Computed values

Calculations on Ti2SbTe2 (R-3m, rhombohedral) with HSE06+D3(BJ) (remark: doubtful: it includes the strain energy of another functional's geometry) yield an E_f of -0.6 eV/atom.